DFT results

| Formula | Space group | System | Method | Remark | Surface energy [J/m2] |
|---|---|---|---|---|---|
| zinc-blende AlAs | F-43m | (110) surface, 10.1 Å film | PET-MAD-S 1.6 (machine-learned potential) | - | 0.85 |
| CaPd₂Ge₂ | No. 139 | (100) facet, 8.7 Å film | PET-OMat-S (machine-learned potential) | - | 0.84 |
| CdZnSe₂ | No. 160 | (112̄0) facet, 6.2 Å film | PBEsol | - | 0.36 |
| Zr₂Ag | No. 139 | (001) facet, 12.1 Å film | PBE | - | 2.31 |
| orthorhombic NiGe | - | (100) facet, 7.9 Å film | PBE | doubtful: it includes the strain energy of another functional's geometry | 1.65 |
| In2O3 | C2/m | (110) surface, 9.5 Å film | LAK | doubtful: it includes the strain energy of another functional's geometry | 1.52 |
| B20 PtAl | No. 198 | (001) facet, 7.4 Å film | LDA | doubtful: it includes the strain energy of another functional's geometry | 1.71 |
| HfPdSi | Pnma | (010) surface, 9.7 Å film | PBEsol | doubtful: it includes the strain energy of another functional's geometry | 2.53 |